Relaxed structures from a DFT study of a Ga vacancy near the interface of HfO2 on GaN(0001)

They can include metastable forms and reference structures, such as a clean host or a free molecule. Learned potentials proposed many of the starting structures, and made any amorphous part.

A periodic cell (Ga149H8Hf72N150O146, charge +1), relaxed in HSE06:
525
Lattice="11.037 11.47 0 -11.92 11.47 0 0.3635 -0.1144 23.3649" pbc="T T T"
N 5.352 14.869 0.044
N -2.532 2.607 0.061
N 2.567 4.012 0.139
N -0.507 4.732 0.141
N -6.588 6.408 0.137
N -1.203 7.869 0.096
N -10.485 10.265 0.11
N 1.006 10.259 0.125
N -5.188 11.905 0.088
N 6.286 11.891 0.073
N -2.979 14.073 0.077
N -6.154 14.885 0.097
N 2.13 15.462 0.097
N -0.95 16.197 0.149
N 1.396 18.499 0.149
N -1.664 19.343 0.088
N 0.587 1.623 0.151
N 4.87 6.407 0.152
N 1.856 7.046 0.244
N -4.461 8.647 0.205
N 7.009 8.635 0.223
N 4.168 9.347 0.227
N -7.309 9.357 0.216
N 0.14 13.078 0.18
N -3.461 5.653 0.27
N -2.139 10.936 0.326
N 9.338 10.931 0.317
N -8.267 12.474 0.322
N -3.916 17.115 0.285
N 3.233 12.462 0.364
Ga 0.559 8.445 0.747
Ga -2.636 9.082 0.723
Ga 3.937 16.051 0.71
Ga 0.111 19.907 0.702
Ga -3.089 20.549 0.727
Ga -0.762 2.931 0.802
Ga -3.915 3.798 0.763
Ga 4.367 4.589 0.762
Ga 1.245 5.271 0.848
Ga -1.637 6.11 0.84
Ga -5.627 10.09 0.848
Ga -8.683 10.612 0.753
Ga 2.804 10.612 0.779
Ga -3.426 12.319 0.808
Ga 8.05 12.322 0.778
Ga -6.532 13.115 0.849
Ga 4.962 13.111 0.849
Ga -1.188 14.385 0.822
Ga -4.377 15.268 0.79
Ga 0.815 16.734 0.8
Ga -2.089 17.586 0.831
Ga 5.847 10.085 0.854
Ga -9.674 13.7 0.91
Ga 1.81 13.686 0.898
Ga 3.104 19.088 0.908
Ga -4.833 6.868 0.953
Ga 3.571 7.635 0.973
Ga -11.808 11.411 0.965
Ga -0.325 11.405 0.982
Ga -5.286 18.333 0.972
N -3.904 3.821 2.735
N 0.519 8.399 2.737
N -2.589 9.14 2.718
N -8.75 10.677 2.745
N 8.027 12.234 2.742
N 4.002 16.051 2.705
N 0.063 19.867 2.704
N -3.045 20.605 2.729
N -0.798 3.015 2.788
N 4.43 4.578 2.762
N 1.352 5.323 2.802
N -1.691 6.101 2.793
N -4.812 6.863 2.848
N -5.651 9.979 2.793
N 5.825 9.979 2.807
N 2.73 10.68 2.764
N -3.45 12.236 2.763
N -6.546 13.011 2.784
N 4.942 13.021 2.783
N -9.65 13.741 2.843
N 1.824 13.742 2.828
N -1.25 14.477 2.789
N -4.349 15.286 2.763
N 0.907 16.794 2.76
N -2.153 17.574 2.787
N 3.128 19.098 2.824
N 6.655 6.855 2.875
N 3.576 7.631 2.89
N -0.372 11.424 2.877
N -0.819 22.894 2.863
Ga -2.579 2.54 3.392
Ga -3.456 5.59 3.421
Ga -1.251 7.902 3.401
Ga -4.338 8.672 3.411
Ga 7.126 8.667 3.43
Ga -7.423 9.426 3.398
Ga 4.054 9.445 3.427
Ga -10.502 10.145 3.411
Ga 0.979 10.151 3.443
Ga -2.161 10.913 3.418
Ga 9.308 10.914 3.403
Ga -5.21 11.746 3.425
Ga 6.269 11.754 3.422
Ga -8.311 12.453 3.408
Ga 3.169 12.468 3.398
Ga -3.02 14.008 3.423
Ga -6.126 14.798 3.398
Ga 5.357 14.814 3.381
Ga 2.252 15.542 3.396
Ga -0.842 16.274 3.413
Ga -3.906 17.055 3.45
Ga 4.446 17.81 3.42
Ga 1.345 18.581 3.399
Ga -1.702 19.367 3.387
Ga 0.5 1.751 3.458
Ga 2.678 4.07 3.461
Ga -0.388 4.807 3.462
Ga 4.885 6.33 3.468
Ga 1.779 7.104 3.459
Ga 0.06 13.224 3.465
N -1.259 7.889 5.35
N 3.158 12.486 5.346
N 5.36 14.786 5.336
N 0.494 1.744 5.396
N 2.68 4.069 5.434
N -0.365 4.821 5.438
N -3.472 5.588 5.365
N 4.893 6.332 5.426
N 1.803 7.1 5.431
N -4.342 8.647 5.361
N 7.107 8.635 5.396
N -7.434 9.401 5.352
N 4.031 9.43 5.382
N 0.953 10.17 5.38
N -2.15 10.925 5.369
N 9.312 10.913 5.36
N -5.217 11.701 5.366
N 6.251 11.712 5.365
N -8.318 12.45 5.359
N 0.05 13.239 5.402
N -3.027 13.996 5.387
N 8.447 13.991 5.351
N -6.116 14.758 5.351
N 2.257 15.551 5.353
N -0.84 16.289 5.377
N -3.927 17.054 5.408
N 4.464 17.827 5.362
N 1.358 18.586 5.361
N -1.721 19.352 5.359
N 0.502 21.621 5.366
Ga 3.571 7.641 5.948
Ga 2.267 2.248 5.993
Ga -0.83 3.022 6.01
Ga 4.473 4.529 6.003
Ga -1.709 6.121 5.996
Ga -4.802 6.87 5.992
Ga 6.655 6.855 6.045
Ga -2.578 9.145 6.033
Ga 8.874 9.142 6.031
Ga -5.669 9.91 5.991
Ga 5.794 9.932 6.006
Ga -8.765 10.66 5.984
Ga 2.697 10.714 5.996
Ga -0.383 11.439 6.013
Ga 11.083 11.42 5.989
Ga -3.456 12.198 6.016
Ga 8.015 12.204 6
Ga -6.547 12.961 5.976
Ga 4.925 12.994 5.962
Ga 1.824 13.759 5.972
Ga -1.266 14.514 6.039
Ga -4.359 15.257 6.019
Ga 7.132 15.275 5.981
Ga 4.029 16.047 5.977
Ga 0.923 16.807 6.004
Ga -2.151 17.571 6.014
Ga 3.132 19.095 5.985
Ga 0.037 19.849 6.017
Ga 0.487 8.396 6.107
Ga 1.381 5.36 6.197
N -1.742 6.114 7.944
N 3.489 7.957 7.946
N -5.687 9.884 7.938
N -8.779 10.625 7.929
N 2.651 10.818 7.937
N 11.069 11.414 7.941
N -6.53 12.897 7.918
N 4.934 12.98 7.905
N -9.642 13.642 7.938
N 1.809 13.798 7.917
N 7.138 15.262 7.932
N -7.41 15.872 7.936
N 4.038 16.045 7.919
N 3.12 19.08 7.947
N -0.861 2.966 7.965
N 6.61 6.826 8.02
N -4.82 6.864 7.951
N 0.421 8.471 7.978
N -2.611 9.15 7.985
N 8.846 9.128 7.994
N 5.772 9.927 7.959
N -0.402 11.499 7.963
N -3.457 12.181 7.97
N 8.009 12.168 7.955
N -1.265 14.534 8.014
N -4.356 15.239 7.983
N 0.915 16.816 7.974
N -2.164 17.567 7.98
N 0.012 19.841 7.981
N 1.346 5.168 8.211
Ga -0.513 4.776 8.535
Ga -8.295 12.393 8.53
Ga 3.146 12.565 8.534
Ga 5.362 14.759 8.518
Ga 2.275 15.552 8.537
Ga 0.504 1.712 8.573
Ga 2.764 3.919 8.565
Ga -3.493 5.595 8.566
Ga -1.234 7.889 8.619
Ga -4.354 8.644 8.614
Ga 7.069 8.646 8.649
Ga -7.439 9.382 8.579
Ga 0.905 10.17 8.557
Ga -2.12 10.913 8.63
Ga 9.331 10.905 8.64
Ga -5.216 11.638 8.583
Ga 6.245 11.707 8.582
Ga 0.08 13.242 8.595
Ga 8.417 13.944 8.571
Ga -3.024 13.953 8.589
Ga -6.102 14.631 8.601
Ga -0.839 16.322 8.648
Ga -3.912 17.037 8.597
Ga 4.455 17.823 8.575
Ga 1.361 18.593 8.599
Ga 0.482 21.633 8.564
Ga 3.994 9.695 8.651
Ga -1.753 19.339 8.659
Ga 5.02 6.003 8.777
N 3.396 7.127 8.854
Ga 1.368 5.384 10.318
N -8.271 12.437 10.445
N 5.374 14.731 10.441
N 0.548 1.745 10.538
N -0.465 4.847 10.548
N -3.514 5.576 10.516
N -7.446 9.398 10.532
N 0.942 10.192 10.515
N -5.21 11.644 10.529
N 6.254 11.678 10.528
N 3.193 12.501 10.459
N 8.445 13.937 10.542
N -6.154 14.7 10.55
N 2.325 15.518 10.473
N -3.936 17.031 10.544
N 4.434 17.822 10.542
N 0.486 21.648 10.504
N 2.757 4.064 10.571
N -1.288 7.862 10.61
N -4.361 8.659 10.569
N 7.094 8.68 10.593
N 4.011 9.451 10.572
N -2.093 10.925 10.605
N 9.374 10.924 10.61
N 0.124 13.246 10.579
N -3.033 13.939 10.561
N 1.35 18.581 10.585
N -1.754 19.323 10.63
N 4.953 6.235 10.695
N -0.823 16.327 10.672
Ga -0.802 3.026 11.036
Ga 3.589 7.609 11.024
Ga 7.11 15.242 11.039
Ga 2.354 2.234 11.075
Ga -4.815 6.879 11.114
Ga -8.774 10.687 11.084
Ga 2.688 10.752 11.104
Ga 4.952 12.978 11.143
Ga 1.927 13.759 11.128
Ga -1.256 14.497 11.082
Ga -4.389 15.226 11.053
Ga 4.091 16.002 11.106
Ga 1.027 16.746 11.132
Ga 0.015 19.898 11.116
Ga 6.706 6.891 11.158
Ga 0.401 8.498 11.169
Ga -5.703 9.91 11.245
Ga -3.473 12.122 11.168
Ga 7.999 12.135 11.172
Ga -6.528 12.904 11.177
Ga 3.124 19.114 11.165
Ga -1.793 6.105 11.275
O 1.685 6.982 11.282
Ga -2.611 9.148 11.324
Ga 8.868 9.157 11.342
Ga 5.769 9.959 11.286
Ga 11.14 11.439 11.266
Ga -0.342 11.462 11.254
Ga -2.238 17.563 11.339
Ga 4.49 4.468 11.397
O -0.859 2.763 12.884
H -2.64 9.242 12.883
H 8.852 9.223 12.899
O -8.87 10.842 12.899
O 2.534 11.064 12.882
O 4.929 12.799 12.942
O -9.371 13.487 12.906
O -1.331 14.29 12.939
O -4.421 15.125 12.916
O 7.108 15.121 12.91
O 4.407 15.708 12.928
O 1.657 16.717 12.934
O -5.036 6.873 12.961
O 6.499 6.963 12.987
O 3.495 7.753 13.016
O 0.634 8.751 13.021
O -6.498 12.683 12.984
O 2.078 13.892 13.024
O 0.185 20.038 12.995
O -2.237 6.202 13.062
O -5.795 9.878 13.109
O 5.69 9.984 13.146
O -11.516 11.506 13.136
O -0.092 11.602 13.128
O -3.592 12.082 13.094
O 7.893 12.068 13.105
O -2.795 17.606 13.124
O 2.979 19.3 13.059
O -7.189 15.857 13.25
Hf 1.615 7.157 13.78
Hf 0.789 2 13.926
Hf -3.111 13.935 13.908
Hf 8.429 13.922 13.888
Hf 1.163 18.489 13.879
Hf 0.27 13.443 13.979
Hf -4.967 5.093 14.057
Hf -8.007 12.285 14.121
Hf -5.186 16.712 14.069
Hf -6.301 8.003 14.15
Hf 5.196 8.13 14.174
Hf 3.522 12.338 14.169
Hf -10.257 10.144 14.286
Hf 2.958 15.8 14.324
Hf 1.254 10.283 14.354
O 0.069 6.025 14.504
Hf -4.585 11.027 14.587
O 4.332 17.487 14.614
O 1.568 3.684 14.663
Hf 6.966 11.089 14.677
O -0.424 17.409 14.653
O 5.109 6.246 14.835
O -2.444 4.098 15.027
Hf -1.955 6.162 14.976
O -4.644 8.966 14.976
O 6.903 9.006 14.971
O -3.039 15.604 15.049
Hf -2.378 17.687 15.052
Hf 4.004 4.511 15.218
O 3.126 10.518 15.183
O 1.451 12.315 15.152
O 1.077 14.881 15.216
O -0.986 1.8 15.33
O 2.574 6.026 15.254
O -8.495 10.548 15.263
O -10.052 12.47 15.287
O 1.53 8.334 15.376
O -1.469 13.354 15.367
O 2.032 17.356 15.413
O -6.297 11.745 15.548
O 5.19 11.897 15.539
O -4.163 13.175 15.531
O 7.382 13.169 15.533
O 3.562 14.022 15.464
O 1.039 19.728 15.455
O -3.951 6.299 15.566
O -7.786 13.846 15.598
O -5.902 15.562 15.732
O -4.335 17.803 15.691
O -0.133 10.183 15.804
O 5.649 15.555 15.752
O -0.508 21.642 15.819
O -2.934 10.695 15.866
O 8.619 10.694 15.912
Hf 0.823 4.861 16.104
O -7.189 8.37 16.057
O 4.319 8.457 16.112
O -2.154 19.425 16.236
O -1.735 7.894 16.255
Hf 0.31 16.404 16.341
Hf -3.634 8.794 16.662
Hf 7.865 8.795 16.678
Hf 10.34 11.643 16.659
Hf -1.227 11.653 16.659
Hf -5.858 13.588 16.718
Hf 5.652 13.709 16.705
O -1.288 5.19 16.788
O -1.875 16.728 16.834
Hf -2.003 3.125 16.867
Hf 2.963 7.207 16.936
Hf -7.27 10.312 16.853
Hf 4.257 10.446 16.856
Hf -2.543 14.625 16.894
O 2.624 4.15 16.969
Hf 2.573 18.566 17
O 4.546 5.644 17.135
O 6.304 10.167 17.112
Hf -9.37 13.468 17.061
Hf 2.1 13.674 17.054
Hf 0.044 8.605 17.162
O -5.22 10.091 17.166
Hf -0.371 20.055 17.186
O 0.142 3.36 17.281
O 0.857 6.549 17.299
O 4.243 17.299 17.288
Hf -4.763 5.452 17.373
O 2.016 15.806 17.39
Hf -5.251 16.923 17.44
O 0.392 12.692 17.527
O 0.383 18.075 17.462
O -4.389 14.948 17.562
O 7.178 14.939 17.562
O 3.108 11.98 17.733
O -0.53 15.103 17.655
O 0.951 1.006 17.751
O 2.057 8.903 17.847
O -8.312 11.894 17.799
O -4.636 7.488 17.903
O 6.837 7.484 17.943
O 1.703 20.369 17.854
O -2.124 12.93 18.016
O 9.433 12.917 18.017
O 4.023 14.283 18.116
O -0.857 10.218 18.157
O -7.513 14.199 18.208
O -1.283 21.634 18.18
O 5.681 12.344 18.315
O -5.707 12.361 18.355
Hf -1.003 5.759 18.741
O -2.945 5.937 18.671
O -3.25 9.497 18.675
O 8.217 9.514 18.677
Hf 3.715 4.633 18.788
O 4.462 9.811 18.827
Hf 3.446 16.194 18.796
O -3.493 17.279 18.79
O 3.091 6.672 18.94
O -7.011 9.848 18.883
Hf -1.523 17.063 18.869
Hf 0.106 2.29 19.136
O -0.64 7.716 19.072
O 2.679 18.174 19.064
O -1.343 19.077 19.109
Hf -5.039 10.522 19.164
Hf 6.411 10.535 19.158
Hf -0.396 13.707 19.193
O -6.154 16.337 19.223
O 5.501 16.322 19.231
O 2.029 3.198 19.297
O 1.679 14.173 19.33
O -1.271 3.832 19.419
Hf 3.922 12.6 19.615
Hf -3.66 7.553 19.747
Hf -8.572 8.889 19.732
Hf 2.897 8.861 19.701
Hf -7.491 12.513 19.668
O -1.863 15.175 19.652
Hf -4.035 19.043 19.748
Hf -1.779 10.413 19.941
Hf 9.692 10.474 19.928
O -0.046 0.584 20.302
O -0.466 11.988 20.296
O 2.39 10.647 20.368
O -3.478 11.59 20.435
O 7.95 11.62 20.396
O -5.029 8.909 20.483
O 6.472 8.923 20.482
O -9.025 10.666 20.467
O 5.318 11.513 20.724
O -6.314 13.92 20.728
O 5.165 13.948 20.674
O -6.1 11.489 20.767
O 0.952 16.571 20.784
O 1.492 7.912 20.948
O -2.354 8.611 20.892
O 3.512 16.144 20.941
O 0.967 19.34 20.862
O 3.875 4.675 20.957
O 1.324 5.246 21.041
O -1.413 5.928 20.955
O -2.83 20.184 20.959
O -7.444 7.882 21.132
O 4.08 7.86 21.066
O -9.032 13.025 21.119
Hf -5.787 15.84 21.139
Hf 5.739 15.846 21.148
O -1.846 17.364 21.051
O 0.144 2.872 21.224
O -4.599 6.429 21.207
O 7.56 14.888 21.202
O -5.043 17.903 21.194
O -0.712 21.328 21.205
Hf -0.524 7.785 21.295
O -0.296 9.824 21.263
O 2.545 12.921 21.311
O -0.255 14.306 21.284
O -3.986 14.891 21.276
Hf -1.032 19.284 21.275
Hf 1.691 14.778 21.425
Hf 2.084 3.41 21.476
Hf -4.729 12.787 21.502
Hf 6.699 12.781 21.479
Hf 2.235 17.875 21.464
Hf -1.467 3.977 21.567
Hf 2.732 6.448 21.61
Hf -10.456 11.411 21.587
Hf 1.046 11.362 21.6
Hf -1.921 15.393 21.683
Hf -5.707 8.025 22.123
Hf 5.794 8.023 22.102
H -3.202 5.781 22.647
H -1.677 10.845 22.682
H 9.797 10.815 22.672
H 3.532 12.447 22.712
H -7.937 12.468 22.674
H -3.672 17.228 22.66
